| Crystal | Symmetry | System | Functional | Result |
|---|---|---|---|---|
| ScInAlN3 | P3m1 | - | LDA | electron effective mass 0.50 m₀ |
| In3GaSe3S | - | sheet, -0.75% biaxial strain in its plane | LDA | ionization potential (IP) 6.08 eV |